Calculated properties

Formula	Case	Method	Remark	Energy of the saddle point relative to the starting site (without zero-point energy) [eV]
outward diffusion of O at the Si-terminated C49-TiSi2(021) surface	axes a < c < b, the most weakly bound atom of an adsorbed layer of 9.8 O atoms/nm² (8 per cell), with the others left on the surface, from its most stable site 2.37 to 4.73 Å deep to that up to 2.37 Å deep	RPBE on rescaled rev-vdW-DF2 geometries	not checked against measurements; the real surface would probably be partly covered by its own adatoms; the layer reconstructs the surface, and other reconstructions may be lower; a whole plane shifted sideways, so it may depend on the slab's size; not the effective barrier, as the route passes a lower minimum that would trap the atom	0.05
inward diffusion of O at the TiN(100) surface	the most weakly bound atom of an adsorbed layer of 5.6 O atoms/nm² (4 per cell), with the others left on the surface, from its most stable site up to 2.15 Å deep to that 2.15 to 4.3 Å deep	BEEF-vdW on rescaled rev-vdW-DF2 geometries	not checked against measurements; a host atom moved far off its site; the saddle leads to a state with a displaced host atom; not the effective barrier, as the route passes a lower minimum that would trap the atom	2.22